{"compound": "TaN (tantalum nitride)", "space_group": "P-6m2", "system": "structure type WC, [0001] tensile test at a constant 4 GPa confining pressure, otherwise relaxed, stress and strain zeroed after hydrostatic loading", "method": "r²SCAN", "lowest phonon frequency (over a small supercell's wavevectors without the translations, negative if imaginary, at 10% tensile strain) [THz]": 2.69, "lowest phonon frequency (over a small supercell's wavevectors without the translations, negative if imaginary, at 15% tensile strain) [THz]": 2.36}
{"compound": "AlN (aluminum nitride)", "space_group": "P63mc", "system": "wurtzite-type, sheared along [2-1-10] on (0001) with the remaining stresses relaxed to zero", "method": "r²SCAN", "lowest phonon frequency (over a small supercell's wavevectors without the translations, negative if imaginary, at 24.5% shear strain) [THz]": 3.43}
{"compound": "Al2O3 (alumina)", "space_group": "R-3c", "system": "corundum-type, under pure shear stress along [-1100] on (0001)", "method": "r²SCAN", "lowest phonon frequency (over a small supercell's wavevectors without the translations, negative if imaginary, at 14% shear strain) [THz]": 5.37, "lowest phonon frequency (over a small supercell's wavevectors without the translations, negative if imaginary, at 17.5% shear strain) [THz]": 3.08}
{"compound": "RuAl (ruthenium aluminide)", "space_group": "Pm-3m", "system": "uniaxial strain ⊥ (110), zero transverse strain", "method": "r²SCAN", "remark": "run without spin, though a magnetic state lies lower at the highest stress", "lowest phonon frequency (over a small supercell's wavevectors without the translations, negative if imaginary, at 12% tensile strain) [THz]": 1.99, "lowest phonon frequency (over a small supercell's wavevectors without the translations, negative if imaginary, at 15% tensile strain) [THz]": 1.62}
{"compound": "Ir (iridium)", "space_group": "Fm-3m", "system": "stretched along [100] with all other stress components relaxed to a constant 4 GPa hydrostatic pressure, stress and strain in excess of their hydrostatic values", "method": "r²SCAN", "remark": "past the first instability in r2SCAN", "lowest phonon frequency (over a small supercell's wavevectors without the translations, negative if imaginary, at 12.5% tensile strain) [THz]": -1.78, "lowest phonon frequency (over a small supercell's wavevectors without the translations, negative if imaginary, at 15% tensile strain) [THz]": -2.75, "lowest phonon frequency (over a small supercell's wavevectors without the translations, negative if imaginary, at 17.5% tensile strain) [THz]": -3.32}
{"compound": "GaAs (gallium arsenide)", "space_group": "F-43m", "system": "constant hydrostatic P = −2 GPa, tension ∥ [100], other σ_ij relaxed, σ and ε referenced to the state under P alone", "method": "r²SCAN", "lowest phonon frequency (over a small supercell's wavevectors without the translations, negative if imaginary, at 27.5% tensile strain) [THz]": 1.56}
{"compound": "LiTaO3 (lithium tantalate)", "space_group": "R3c", "system": "LiNbO3 structure, under uniaxial tensile stress along [10-10]", "method": "r²SCAN", "lowest phonon frequency (over a small supercell's wavevectors without the translations, negative if imaginary, at 8.8% tensile strain) [THz]": 2.24}
{"compound": "CoSi2 (cobalt disilicide)", "space_group": "Fm-3m", "system": "fluorite-type structure, under a constant hydrostatic pressure of 8 GPa, in shear on (001) along [110], other stresses relaxed, stress and strain counted from the hydrostatic state", "method": "r²SCAN", "lowest phonon frequency (over a small supercell's wavevectors without the translations, negative if imaginary, at 10.5% shear strain) [THz]": -0.30}
{"compound": "Ga2O3", "space_group": "C2/m", "system": "β-gallia-type structure, axes b < c < a, β = 104°, in shear on (100) along [010], other stresses relaxed", "method": "r²SCAN", "lowest phonon frequency (over a small supercell's wavevectors without the translations, negative if imaginary, at 12.2% shear strain) [THz]": 3.02, "lowest phonon frequency (over a small supercell's wavevectors without the translations, negative if imaginary, at 14% shear strain) [THz]": 2.91}
{"compound": "CaF2", "space_group": "Fm-3m", "system": "fluorite-type structure, in tension along [110], other stresses relaxed", "method": "r²SCAN", "lowest phonon frequency (over a small supercell's wavevectors without the translations, negative if imaginary, at 7.5% tensile strain) [THz]": 2.66, "lowest phonon frequency (over a small supercell's wavevectors without the translations, negative if imaginary, at 10% tensile strain) [THz]": 1.59}
{"compound": "TiSi2 (titanium disilicide)", "space_group": "Fddd", "system": "C54 phase, b < a < c, (001)[010] shear, all other stress components relaxed", "method": "r²SCAN", "lowest phonon frequency (over a small supercell's wavevectors without the translations, negative if imaginary, at 14% shear strain) [THz]": 4.19, "lowest phonon frequency (over a small supercell's wavevectors without the translations, negative if imaginary, at 21% shear strain) [THz]": 3.62}
{"compound": "Al (aluminum)", "space_group": "Fm-3m", "system": "(111)[11-2] shear at a constant hydrostatic pressure of 4 GPa, other stress components relaxed, stress and strain relative to the hydrostatic state", "method": "r²SCAN", "remark": "past the first instability in r2SCAN", "lowest phonon frequency (over a small supercell's wavevectors without the translations, negative if imaginary, at 17.5% shear strain) [THz]": -1.72}
{"compound": "Nb (niobium)", "space_group": "Im-3m", "system": "stretched along [110], otherwise unconstrained", "method": "r²SCAN", "remark": "the structure may change to another form before the highest stress", "lowest phonon frequency (over a small supercell's wavevectors without the translations, negative if imaginary, at 7.5% tensile strain) [THz]": 2.14, "lowest phonon frequency (over a small supercell's wavevectors without the translations, negative if imaginary, at 12.5% tensile strain) [THz]": 2.12}
{"compound": "NiAl", "space_group": "Pm-3m", "system": "in shear on (110) along [001], other stresses relaxed", "method": "r²SCAN", "lowest phonon frequency (over a small supercell's wavevectors without the translations, negative if imaginary, at 14% shear strain) [THz]": 2.09, "lowest phonon frequency (over a small supercell's wavevectors without the translations, negative if imaginary, at 17.5% shear strain) [THz]": 1.29}
{"compound": "InP (indium phosphide)", "space_group": "F-43m", "system": "stretched along [111] with all other stress components relaxed to a constant 8 GPa hydrostatic pressure, stress and strain in excess of their hydrostatic values", "method": "r²SCAN", "lowest phonon frequency (over a small supercell's wavevectors without the translations, negative if imaginary, at 20% tensile strain) [THz]": 1.07}
{"compound": "MgO (magnesium oxide)", "space_group": "Fm-3m", "system": "fully relaxed (111)[-1-12] shear deformation", "method": "r²SCAN", "remark": "past the first instability in r2SCAN", "lowest phonon frequency (over a small supercell's wavevectors without the translations, negative if imaginary, at 17.5% shear strain) [THz]": -3.42, "lowest phonon frequency (over a small supercell's wavevectors without the translations, negative if imaginary, at 21% shear strain) [THz]": -4.99}
{"compound": "Si3N4 (silicon nitride)", "space_group": "P63/m", "system": "isostructural with β-Si3N4, under isotropic in-plane tensile strain parallel to (11-20), unconstrained in the perpendicular direction", "method": "r²SCAN", "lowest phonon frequency (over a small supercell's wavevectors without the translations, negative if imaginary, at 12% biaxial strain) [THz]": 5.08, "lowest phonon frequency (over a small supercell's wavevectors without the translations, negative if imaginary, at 16% biaxial strain) [THz]": 4.56}
{"compound": "ZnO (zinc oxide)", "space_group": "P63mc", "system": "wurtzite phase, under uniaxial tensile stress in the [10-10] direction", "method": "r²SCAN", "lowest phonon frequency (over a small supercell's wavevectors without the translations, negative if imaginary, at 13.8% tensile strain) [THz]": 2.16}
{"compound": "W (tungsten)", "space_group": "Im-3m", "system": "compressed along the [111] axis, cell otherwise free to relax", "method": "r²SCAN", "lowest phonon frequency (over a small supercell's wavevectors without the translations, negative if imaginary, at 12% compressive strain) [THz]": 3.36, "lowest phonon frequency (over a small supercell's wavevectors without the translations, negative if imaginary, at 16% compressive strain) [THz]": 1.86}
{"compound": "GaP (gallium phosphide)", "space_group": "F-43m", "system": "stretched along [100], otherwise unconstrained", "method": "r²SCAN", "lowest phonon frequency (over a small supercell's wavevectors without the translations, negative if imaginary, at 30% tensile strain) [THz]": 2.05}
{"compound": "Cu (copper)", "space_group": "Fm-3m", "system": "uniaxial strain ⊥ (110), zero transverse strain", "method": "r²SCAN", "lowest phonon frequency (over a small supercell's wavevectors without the translations, negative if imaginary, at 12% tensile strain) [THz]": 1.18}
{"compound": "Rh (rhodium)", "space_group": "Fm-3m", "system": "stretched along [100] with all other stress components relaxed to a constant 8 GPa hydrostatic pressure, stress and strain in excess of their hydrostatic values", "method": "r²SCAN", "remark": "run without spin, though a magnetic state lies lower at the highest stress; past the first instability in r2SCAN", "lowest phonon frequency (over a small supercell's wavevectors without the translations, negative if imaginary, at 12.5% tensile strain) [THz]": -1.63, "lowest phonon frequency (over a small supercell's wavevectors without the translations, negative if imaginary, at 15% tensile strain) [THz]": -2.75, "lowest phonon frequency (over a small supercell's wavevectors without the translations, negative if imaginary, at 25% tensile strain) [THz]": -4.20}
{"compound": "TiN (titanium nitride)", "space_group": "Fm-3m", "system": "(100) biaxial tension, equal in-plane strains, zero out-of-plane normal stress", "method": "r²SCAN", "remark": "past the first instability in r2SCAN", "lowest phonon frequency (over a small supercell's wavevectors without the translations, negative if imaginary, at 6% biaxial strain) [THz]": -1.14, "lowest phonon frequency (over a small supercell's wavevectors without the translations, negative if imaginary, at 8% biaxial strain) [THz]": -2.69, "lowest phonon frequency (over a small supercell's wavevectors without the translations, negative if imaginary, at 12% biaxial strain) [THz]": -3.79}
{"compound": "Si (silicon)", "space_group": "Fd-3m", "system": "stretched along [111] with all other stress components relaxed to a constant 4 GPa hydrostatic pressure, stress and strain in excess of their hydrostatic values", "method": "r²SCAN", "lowest phonon frequency (over a small supercell's wavevectors without the translations, negative if imaginary, at 17.5% tensile strain) [THz]": 3.98}